DFT results

When H2 adsorbed on a full inhibitor layer of pivalic acid (bound by tBuCOOH → C5H9O2* + ½ H2; 3.8 per nm²) on bare Ru(0001) (1.57 nm² cell, gas at 10 Pa) is calculated with transition-state theory on rev-vdW-DF2//r2SCAN+rVV10 (remark: r2SCAN+rVV10 missed its lab check on layers' densities and losses; a bond of the adsorbed molecule is much longer than in the gas), the log10 of the equilibrium fractional coverage by the intact molecule, ignoring reactions (250 °C) is -5.8.

We ran transition-state theory on r2SCAN+rVV10 on the reaction Ru(CO)3(dmbd·H)* + H2 → Ru(CO)2(dmbd·H)(H2)* + CO on amorphous WO3 with 4.1 OH per nm² (a model of tungsten's native oxide), carrying the product of O-H* + Ru(dmbd)(CO)3 → O-Ru(CO)3(dmbd·H)* (1.46 nm² supercell, gas pressure 10 Pa) (remark: not checked against measurements; one patch of a glass that a learned potential made; with estimated vibrations) and found that its Arrhenius activation energy of desorption of the gaseous product (250 °C) is 0.20 eV, its log10 of the prefactor of desorption of the gaseous product in s⁻¹ (250 °C) is 13.3 and its log10 of the rate constant of desorption of the gaseous product in s⁻¹ (250 °C) is 11.4.

We ran HSE06-D3(BJ)//r2SCAN+rVV10 on the reaction [C2H5O]* + Hf(NMe2)4 → NMe2* + [C2H5O]Hf(NMe2)3 (Hf(NMe2)4 = tetrakis(dimethylamido)hafnium) at a full inhibitor layer of ethanol (bound by EtOH + OH* → C2H5O* + H2O; 5.7 per nm²) on wurtzite-type CoO(0001) surface with a bridging OH coverage of 5.7 nm⁻² (model of the native oxide of Co) (supercell area of 1.40 nm²) (remark: not checked against measurements; an unconfirmed saddle) and found that its transition-state energy (relative to the separated reactants) is 1.36 eV and its activation barrier (from the adsorbed state) is 2.04 eV.

When the reaction [C4H9S]* + Si(OH)(OtBu)3 → OH* + [C4H9S]Si(OtBu)3 (Si(OH)(OtBu)3 = tris(tert-butoxy)(hydroxy)silane) at a full inhibitor layer of butanethiol (bound by BuSH → C4H9S* + ½ H2; 6.1 per nm²) on bare W(110) (1.48 nm² cell) is calculated with optB88-vdW//r2SCAN+rVV10 (remark: not checked against measurements; a surface atom is drawn up, over an unknown barrier; an inhibitor lifts off the surface, over an unknown barrier; from a constrained structure, not a true saddle), the transition-state energy (relative to the separated reactants) is 10.98 eV and the activation barrier (from the adsorbed state) is 11.85 eV.

We ran transition-state theory on rev-vdW-DF2//r2SCAN+rVV10 on the reaction [C2H4S2]H* + HfCl4 → [C2H4S2]HfCl3* + HCl at a full inhibitor layer of 1,2-ethanedithiol (bound by ethanedithiol → C2H5S2* + ½ H2; 6.1 per nm²) on Cu (111), bare (1.48 nm² supercell, gas pressure 10 Pa) (remark: not checked against measurements; an unconfirmed saddle; the separated products may be too high; with estimated vibrations) and found that its log10 of the net rate per site in s⁻¹, ignoring competing reactions (150 °C) is -2.8, its log10 of the net rate per site in s⁻¹, ignoring competing reactions (250 °C) is -2.2 and its log10 of the net rate per site in s⁻¹, ignoring competing reactions (350 °C) is -1.8.

When the reaction MoCl5 → MoCl4* + Cl* at a full inhibitor layer of (dimethylamino)trimethylsilane (bound by SiMe3(NMe2) → SiC5H14N* + ½ H2; 2.0 per nm²) on Rh (111), bare (0.99 nm² supercell, gas pressure 10 Pa) is calculated with transition-state theory on rev-vdW-DF2//r2SCAN+rVV10 (remark: not checked against measurements; an unconfirmed saddle; its electronic state is in doubt; r2SCAN+rVV10's magnetism here may be an artefact; the inhibitors move aside, over an unknown barrier; the product can fall back, so it assumes a further step that takes 1 s; with estimated vibrations), the log10 of the net rate per site in s⁻¹, ignoring competing reactions (250 °C) is -3.6, the log10 of the net rate per site in s⁻¹, ignoring competing reactions (400 °C) is -2.7 and the log10 of the net rate per site in s⁻¹, ignoring competing reactions (550 °C) is -2.1.

When the reaction Ru(dmbd)(CO)3 → Ru(dmbd)(CO)2* + CO (Ru(dmbd)(CO)3 = tricarbonyl(2,3-dimethylbutadiene)ruthenium) on TiN(111) ending in a complete oxygen layer at the would-be nitrogen sites, with every third O atom bonded to H (supercell area of 0.93 nm²) is calculated with r2SCAN+rVV10 (remark: not checked against measurements), the reaction energy (from the separated reactants to the separated products) is 1.79 eV.

We ran rev-vdW-DF2//r2SCAN+rVV10 on the reaction Mo(MeCp)(CO)2(NO) → Mo(MeCp)(CO)(NO)* + CO (Mo(MeCp)(CO)2(NO) = dicarbonyl(methylcyclopentadienyl)(nitrosyl)molybdenum) on amorphous Ta₂O₅ surface bearing 4.7 OH groups per nm² (supercell area of 1.27 nm²) (remark: not checked against measurements; one patch of a glass that a learned potential made; other bonds change too; the slab has a lower form) and found that its reaction energy (from the separated reactants to the adsorbed products) is 0.12 eV, its reaction energy (from the separated reactants to the separated products) is 0.31 eV and its desorption energy of the gaseous product is 0.19 eV.

When the reaction O-H* + MoO2Cl2 → O-MoO2Cl* + HCl at a full inhibitor layer of (dimethylamino)trimethylsilane (bound by SiMe3(NMe2) + H* → SiC3H9* + C2H7N; 3.1 per nm²), less one molecule per cell, on hydroxylated monoclinic HfO₂(-111) slab with a terminal OH density of 2.3 nm⁻² and a bridging OH density of 2.3 nm⁻² (1.31 nm² supercell, gas pressure 10 Pa) is calculated with transition-state theory on rev-vdW-DF2//r2SCAN+rVV10 (remark: not checked against measurements; a lower path may exist; from a constrained structure, not a true saddle; the reference layer relaxed to a lower form; the top may be a constrained point on the way into the layer; with estimated vibrations), the log10 of the net rate per site in s⁻¹, ignoring competing reactions (250 °C) is -2.0, the log10 of the net rate per site in s⁻¹, ignoring competing reactions (400 °C) is -1.1 and the log10 of the net rate per site in s⁻¹, ignoring competing reactions (550 °C) is -0.9.

We ran transition-state theory on HSE06-D3(BJ)//r2SCAN+rVV10 on the reaction Ru(chd)(C6H5)* + H2 → Ru(C6H5)(H2)* + chd (with the co-reactant's H-H bond parted) on Cu2O(100) with 5.6 bridging OH per nm² (a model of copper's native oxide), carrying the product of Ru(C6H6)(chd) → C12H13Ru* + H* (by C-H scission, and then H2O leaves to the gas, taking the surface's OH with it) (1.43 nm² supercell, gas pressure 10 Pa) (remark: not checked against measurements; a higher saddle may lie on the way; a lower path may exist; an unconfirmed saddle; the precursor's own reaction is doubtful; the saddle may be that of another motion; with estimated vibrations) and found that its Arrhenius activation energy of the reaction from the adsorbed state (250 °C) is 1.24 eV, its log10 of the rate constant of the reaction from the adsorbed state in s⁻¹ (250 °C) is 0.2, its log10 of the reverse rate constant in s⁻¹ (250 °C) is 5.8 and its log10 of the reaction probability per collision (250 °C) is -12.7.

We ran transition-state theory on r2SCAN+rVV10 on bis(ethylcyclopentadienyl)ruthenium adsorbed on a full inhibitor layer of phenol (bound by phenol → C6H5O* + H*; 1.7 per nm²), less one molecule per cell, on a-Si₃N₄ with 4.3 NH₂/nm² and 4.3 NH/nm² (supercell area of 1.16 nm²) (remark: not checked against measurements; one patch of a glass that a learned potential made; the slab has a lower form; with estimated vibrations) and found that its Arrhenius activation energy of molecular desorption (250 °C) is 1.09 eV, its log10 of the prefactor of molecular desorption in s⁻¹ (250 °C) is 18.2, its log10 of the rate constant of molecular desorption in s⁻¹ (150 °C) is 5.3, its log10 of the rate constant of molecular desorption in s⁻¹ (250 °C) is 7.8 and its log10 of the rate constant of molecular desorption in s⁻¹ (350 °C) is 9.4.

We ran HSE06-D3(BJ)//r2SCAN+rVV10 on the reaction Mo(CO)2(NO)* + H2 → MoH(CO)2(NO)* + H* (with that H on an atom that held the fragment) on amorphous TiO2 with 4.1 OH per nm², carrying the product of O-H* + Mo(MeCp)(CO)2(NO) → O-Mo(CO)2(NO)* + MeCpH (supercell area of 1.46 nm²) (remark: not checked against measurements; one patch of a glass that a learned potential made) and found that its activation barrier (from the adsorbed state) is 1.03 eV, its transition-state energy (relative to the separated reactants) is 0.61 eV and its reaction energy (from the separated reactants to the adsorbed products) is -0.38 eV.

When RuO4 adsorbed on dimerized Si(100)-(2×1) slab bearing one NH₂ per dimer along one side of the row and one H per dimer along the other (supercell area of 1.18 nm²) is calculated with optB88-vdW//r2SCAN+rVV10 (remark: not checked against measurements; a lower, reacted state exists; an electron probably moves on adsorption), the molecular adsorption energy (negative if bound) is -0.80 eV.

When the reaction Ru(tmm)(CO)3 → C7H5O3Ru* + H* (by C-H scission; Ru(tmm)(CO)3 = tricarbonyl(trimethylenemethane)ruthenium) on Co(0001), with a full layer of H in fcc hollows (0.84 nm² cell, gas at 10 Pa) is calculated with transition-state theory on r2SCAN+rVV10 (remark: this method missed its lab check on sticking probabilities; another reaction may be faster; assumes that the H is carried off; with estimated vibrations), the log10 of the net rate per site in s⁻¹, ignoring competing reactions (150 °C) is -22.4, the log10 of the net rate per site in s⁻¹, ignoring competing reactions (250 °C) is -18.4, the log10 of the net rate per site in s⁻¹, ignoring competing reactions (350 °C) is -15.7 and the log10 of the net rate per site in s⁻¹, ignoring competing reactions (450 °C) is -13.7.

When the reaction RuCp2 → Ru(C5H5)* + C5H5* (opening one of the surface's Si-O bonds; RuCp2 = bis(cyclopentadienyl)ruthenium) on F-terminated amorphous SiO₂ (4.1 F nm⁻²) (supercell area of 1.45 nm²) is calculated with r2SCAN+rVV10 (remark: not checked against measurements; one patch of a glass that a learned potential made; the slab has a lower form), the reaction energy (from the separated reactants to the adsorbed products) is 2.66 eV.

When the reaction MoH2(C5H5)* + H2 → MoH3* + CpH on hydroxylated monoclinic ZrO2(-111), with 4.5 bridging OH per nm², carrying the product of O-H* + MoCp2H2 → O-MoH2(C5H5)* + CpH (1.33 nm² supercell, gas pressure 10 Pa) is calculated with transition-state theory on rev-vdW-DF2//r2SCAN+rVV10 (remark: not checked against measurements; the saddle covers only part of the step), the log10 of the net rate per site in s⁻¹, ignoring competing reactions (150 °C) is -12.6, the log10 of the net rate per site in s⁻¹, ignoring competing reactions (250 °C) is -8.8, the log10 of the net rate per site in s⁻¹, ignoring competing reactions (350 °C) is -6.2 and the log10 of the net rate per site in s⁻¹, ignoring competing reactions (450 °C) is -4.4.

We ran transition-state theory on rev-vdW-DF2//r2SCAN+rVV10 on bis(ethylbenzene)molybdenum adsorbed on a full inhibitor layer of butylphosphonic acid (bound by BuPO3H2 → PC4H10O3* + ½ H2; 5.9 per nm²), less one molecule per cell, on Mo (110), bare (1.54 nm² supercell, gas pressure 10 Pa) (remark: not checked against measurements; the reference layer relaxed to a lower form; with estimated vibrations) and found that its log10 of the equilibrium fractional coverage by the intact molecule, ignoring reactions (250 °C) is -10.4.

We ran transition-state theory on rev-vdW-DF2//r2SCAN+rVV10 on the reaction [C2H5O]* + HfCl4 → Cl* + [C2H5O]HfCl3 at a full inhibitor layer of ethanol (bound by EtOH + OH* → C2H5O* + H2O; 3.4 per nm²) on amorphous MoO3 with 4.1 OH per nm² (a model of molybdenum's native oxide) (1.46 nm² cell, gas at 10 Pa) (remark: not checked against measurements; one patch of a glass that a learned potential made; with estimated vibrations) and found that its Arrhenius activation energy of desorption of the gaseous product (250 °C) is 0.79 eV and its log10 of the rate constant of desorption of the gaseous product in s⁻¹ (250 °C) is 12.0.

We ran transition-state theory on optB88-vdW//r2SCAN+rVV10 on MoO2Cl2 adsorbed on a full inhibitor layer of aniline (bound by aniline → C6H6N* + H*; 4.5 per nm²), less one molecule per cell, on bare C54 TiSi₂(001) surface (supercell area of 1.57 nm²) (remark: not checked against measurements; a ligand has nearly transferred in the adsorbed state; the slab has a lower form; with estimated vibrations) and found that its Arrhenius activation energy of molecular desorption (400 °C) is 2.34 eV, its log10 of the rate constant of molecular desorption in s⁻¹ (250 °C) is -3.3, its log10 of the rate constant of molecular desorption in s⁻¹ (400 °C) is 1.7 and its log10 of the rate constant of molecular desorption in s⁻¹ (550 °C) is 4.9.

We ran rev-vdW-DF2//r2SCAN+rVV10 on the reaction B2H6 → B2H5* + H* (with further changes of bonds) on Ge(100)-(2×1):H with one H per dimer atom (supercell area of 1.28 nm²) (remark: not checked against measurements; other bonds change too) and found that its reaction energy (from the separated reactants to the adsorbed products) is 1.38 eV.

We ran transition-state theory on rev-vdW-DF2//r2SCAN+rVV10 on the reaction [C5H4N]* + Hf(NMe2)4 → NMe2* + [C5H4N]Hf(NMe2)3* (Hf(NMe2)4 = tetrakis(dimethylamido)hafnium) at a full inhibitor layer of pyridine (bound by pyridine → C5H4N* + ½ H2; 4.2 per nm²) on bare Pt(111) (1.67 nm² cell, gas at 10 Pa) (remark: not checked against measurements; from a constrained structure, not a true saddle; the final products' energy is unknown; with estimated vibrations) and found that its log10 of the net rate per site in s⁻¹, ignoring competing reactions (150 °C) is -43.7, its log10 of the net rate per site in s⁻¹, ignoring competing reactions (250 °C) is -36.8 and its log10 of the net rate per site in s⁻¹, ignoring competing reactions (350 °C) is -32.1.

When the reaction Si-H* + Hf(OtBu)4 → Si-OtBu* + HfH(OtBu)3 (Hf(OtBu)4 = tetrakis(tert-butoxo)hafnium) on H/4H-SiC(0001) (one H on every first-layer Si) (supercell area of 1.56 nm²) is calculated with rev-vdW-DF2//r2SCAN+rVV10 (remark: not checked against measurements; on the hexagonally stacked one of this polytype's two terraces), the reaction energy (from the separated reactants to the adsorbed products) is 0.10 eV, the reaction energy (from the separated reactants to the separated products) is 0.73 eV and the desorption energy of the gaseous product is 0.63 eV.

We ran optB88-vdW//r2SCAN+rVV10 on a full inhibitor layer of butanethiol (bound by BuSH → C4H9S* + ½ H2) on Ta (110), bare (1.23 nm² periodic slab, molecular surface concentration 5.7 nm⁻²) (remark: r2SCAN+rVV10 missed its lab check on layers' densities and losses) and found that its mean reaction energy per molecule is -2.77 eV.

When the reaction [C2H3O2]* + Ru(EtCp)2 → EtCp* + [C2H3O2]Ru(EtCp)* (Ru(EtCp)2 = bis(ethylcyclopentadienyl)ruthenium) at a full inhibitor layer of acetic acid (bound by AcOH + OH* → C2H3O2* + H2O; 3.8 per nm²), less one molecule per cell, on disordered RuO₂ layer on Ru(0001), with 3.8 OH per nm² (a model of ruthenium's native oxide) (1.57 nm² supercell, gas pressure 10 Pa) is calculated with transition-state theory on optB88-vdW//r2SCAN+rVV10 (remark: not checked against measurements; from a constrained structure, not a true saddle; its electronic state is in doubt; one patch of a glass that a learned potential made; the reference layer relaxed to a lower form; with estimated vibrations), the log10 of the rate constant of the reaction from the adsorbed state in s⁻¹ (250 °C) is -8.2.

When the reaction HfCl4 → HfCl3* + Cl* on bare (001) surface of tetragonal β-Mo₂N-type W₂N (1.46 nm² supercell, gas pressure 10 Pa) is calculated with transition-state theory on r2SCAN+rVV10 (remark: this method missed its lab check on sticking probabilities; a structure isn't fully relaxed; the slab has a lower form), the log10 of the reverse rate constant in s⁻¹ (250 °C) is 11.5.

We ran transition-state theory on optB88-vdW//r2SCAN+rVV10 (no better than guessing on published processes) on the initial uptake of dimethylbis(methylcyclopentadienyl)hafnium with no inhibitor on bare Cu(111) as against amorphous HfO₂ with 6.7 × 10¹⁴ OH/cm² (precursor pressure of 10 Pa) (remark: r2SCAN+rVV10 missed its lab check on sticking probabilities; first steps on ideal surfaces, not a film's selectivity; one patch of a glass that a learned potential made; the limits are for a further step that takes 1 s or no time; this approach missed its lab check on selectivity; uptake on Cu(111) may be too high; uptake on HfO2 is rough) and found that its lower limit of log10 of the uptake rate on Cu(111) over that on HfO2 (150 °C) is -8.4, its lower limit of log10 of the uptake rate on Cu(111) over that on HfO2 (250 °C) is -6.3, its lower limit of log10 of the uptake rate on Cu(111) over that on HfO2 (350 °C) is -4.9, its upper limit of log10 of the uptake rate on Cu(111) over that on HfO2 (150 °C) is -4.9, its upper limit of log10 of the uptake rate on Cu(111) over that on HfO2 (250 °C) is -3.9 and its upper limit of log10 of the uptake rate on Cu(111) over that on HfO2 (350 °C) is -3.1.

When tetrakis(dimethylamido)hafnium adsorbed on a full inhibitor layer of (dimethylamino)trimethylsilane (bound by SiMe3(NMe2) → SiC5H14N* + ½ H2; 1.9 per nm²) on bare cubic-phase TaN(100) with a distortion (supercell area of 1.54 nm²) is calculated with optB88-vdW//r2SCAN+rVV10 (remark: not checked against measurements; its electronic state is in doubt; the ideal slab's distortion is peculiar to this cell), the molecular adsorption energy (negative if bound) is -1.21 eV.

We ran transition-state theory on r2SCAN+rVV10 (no better than guessing on published processes) on the initial uptake of tricarbonyl(trimethylenemethane)ruthenium with no inhibitor on bare Ru(0001) versus aminated monoclinic HfO2(001), with 3.8 bridging NH2 and 3.8 bridging OH per nm² (precursor pressure of 10 Pa) (remark: this method missed its lab check on sticking probabilities; first steps on ideal surfaces, not a film's selectivity; the slab has a lower form; this approach missed its lab check on selectivity; uptake on Ru(0001) may be too high; uptake on nitrided HfO2 may be too low) and found that its log10 of the uptake rate on Ru(0001) over that on nitrided HfO2 (350 °C) is 12.3.

We ran transition-state theory on optB88-vdW//r2SCAN+rVV10 on the reaction O-H* + HfCl4 → O-HfCl3* + HCl at a full inhibitor layer of (dimethylamino)trimethylsilane (bound by SiMe3(NMe2) + H* → SiC3H9* + C2H7N; 3.3 per nm²), less one molecule per cell, on Si₀.₅Ge₀.₅(100) with Si–Ge dimers each carrying OH on the Si and H on the Ge, the OH alternating sides along the row (1.22 nm² supercell, gas pressure 10 Pa) (remark: not checked against measurements; one random arrangement of the alloy; with estimated vibrations) and found that its Arrhenius activation energy of the reaction from the adsorbed state (250 °C) is 0.73 eV, its log10 of the rate constant of the reaction from the adsorbed state in s⁻¹ (250 °C) is 6.1, its log10 of the reverse rate constant in s⁻¹ (250 °C) is 11.0 and its log10 of the reaction probability per collision (250 °C) is -0.9.